1. Se2Y4Zn (C2/m): r²SCAN+rVV10 plasma frequency 2.79 eV, rms Fermi velocity 3.56 ×10⁵ m/s, resistivity times mean free path 24.4 ×10⁻¹⁶ Ω m², lowest plasma frequency 2.22 eV, highest plasma frequency 3.18 eV, resistivity times mean free path along best axis 19.8 ×10⁻¹⁶ Ω m²
2. Pd5ScSi (P4/mmm): r2SCAN plasma frequency 3.82 eV, rms Fermi velocity 7.54 ×10⁵ m/s, resistivity times mean free path 26.2 ×10⁻¹⁶ Ω m², lowest plasma frequency 3.50 eV, highest plasma frequency 3.98 eV, resistivity times mean free path along best axis 24.5 ×10⁻¹⁶ Ω m²
3. Co2NiPtN (P4/mmm): r2SCAN plasma frequency 3.29 eV, rms Fermi velocity 2.34 ×10⁵ m/s, resistivity times mean free path 13.1 ×10⁻¹⁶ Ω m², lowest plasma frequency 3.23 eV, highest plasma frequency 3.33 eV, resistivity times mean free path along best axis 12.5 ×10⁻¹⁶ Ω m²
4. ScHf2Ru3 (P4/mmm): r2SCAN plasma frequency 5.41 eV, rms Fermi velocity 7.97 ×10⁵ m/s, resistivity times mean free path 13.9 ×10⁻¹⁶ Ω m², lowest plasma frequency 5.31 eV, highest plasma frequency 5.46 eV, resistivity times mean free path along best axis 13.6 ×10⁻¹⁶ Ω m²
5. Sc4CBr4Cl (C2/m): r²SCAN+rVV10 plasma frequency 1.86 eV, rms Fermi velocity 2.54 ×10⁵ m/s, resistivity times mean free path 41.9 ×10⁻¹⁶ Ω m², lowest plasma frequency 0.52 eV, highest plasma frequency 3.03 eV, resistivity times mean free path along best axis 17.7 ×10⁻¹⁶ Ω m²
6. YIn (Cmcm): r2SCAN plasma frequency 3.21 eV, rms Fermi velocity 4.29 ×10⁵ m/s, resistivity times mean free path 21.5 ×10⁻¹⁶ Ω m², lowest plasma frequency 2.59 eV, highest plasma frequency 3.65 eV, resistivity times mean free path along best axis 16.1 ×10⁻¹⁶ Ω m²
7. AuCuLa2 (Amm2): r2SCAN plasma frequency 3.58 eV, rms Fermi velocity 4.61 ×10⁵ m/s, resistivity times mean free path 18.5 ×10⁻¹⁶ Ω m², lowest plasma frequency 3.54 eV, highest plasma frequency 3.68 eV, resistivity times mean free path along best axis 16.8 ×10⁻¹⁶ Ω m²
8. RhIr3Ga4 (P4/mmm): r2SCAN plasma frequency 4.99 eV, rms Fermi velocity 6.35 ×10⁵ m/s, resistivity times mean free path 16.1 ×10⁻¹⁶ Ω m², lowest plasma frequency 4.88 eV, highest plasma frequency 5.04 eV, resistivity times mean free path along best axis 15.3 ×10⁻¹⁶ Ω m²
9. Al2PdRu (P4/mmm): r2SCAN plasma frequency 5.32 eV, rms Fermi velocity 8.73 ×10⁵ m/s, resistivity times mean free path 15.5 ×10⁻¹⁶ Ω m², lowest plasma frequency 4.47 eV, highest plasma frequency 5.69 eV, resistivity times mean free path along best axis 13.1 ×10⁻¹⁶ Ω m²
10. Hf4Al3C6 (P63/mmc): r2SCAN plasma frequency 3.34 eV, rms Fermi velocity 8.87 ×10⁵ m/s, resistivity times mean free path 39.1 ×10⁻¹⁶ Ω m², lowest plasma frequency 0.45 eV, highest plasma frequency 4.08 eV, resistivity times mean free path along best axis 26.2 ×10⁻¹⁶ Ω m²
11. CrMnRhSi (F-43m): r2SCAN plasma frequency 1.28 eV, rms Fermi velocity 1.37 ×10⁵ m/s, resistivity times mean free path 52.0 ×10⁻¹⁶ Ω m², spin polarisation of current 97 %
12. CuAlSe2 (R3m): r2SCAN plasma frequency 0.48 eV, rms Fermi velocity 2.06 ×10⁵ m/s, resistivity times mean free path 529 ×10⁻¹⁶ Ω m², lowest plasma frequency 0.33 eV, highest plasma frequency 0.54 eV, resistivity times mean free path along best axis 417 ×10⁻¹⁶ Ω m²
13. CoPd2Se6 (C2/m): r²SCAN+rVV10 plasma frequency 2.52 eV, rms Fermi velocity 4.22 ×10⁵ m/s, resistivity times mean free path 36.6 ×10⁻¹⁶ Ω m², lowest plasma frequency 1.52 eV, highest plasma frequency 3.08 eV, resistivity times mean free path along best axis 27.5 ×10⁻¹⁶ Ω m²
14. Pd3ZnIn2 (P4/mmm): r2SCAN plasma frequency 7.16 eV, rms Fermi velocity 9.97 ×10⁵ m/s, resistivity times mean free path 9.78 ×10⁻¹⁶ Ω m², lowest plasma frequency 6.79 eV, highest plasma frequency 7.34 eV, resistivity times mean free path along best axis 9.08 ×10⁻¹⁶ Ω m²
15. Ir3Mg2Zr2 (R-3m): r2SCAN plasma frequency 4.01 eV, rms Fermi velocity 4.86 ×10⁵ m/s, resistivity times mean free path 15.6 ×10⁻¹⁶ Ω m², lowest plasma frequency 3.42 eV, highest plasma frequency 4.28 eV, resistivity times mean free path along best axis 13.8 ×10⁻¹⁶ Ω m²
16. PdSe4Te (C2/m): r²SCAN+rVV10 plasma frequency 1.23 eV, rms Fermi velocity 3.86 ×10⁵ m/s, resistivity times mean free path 131 ×10⁻¹⁶ Ω m², lowest plasma frequency 0.95 eV, highest plasma frequency 1.59 eV, resistivity times mean free path along best axis 86.8 ×10⁻¹⁶ Ω m²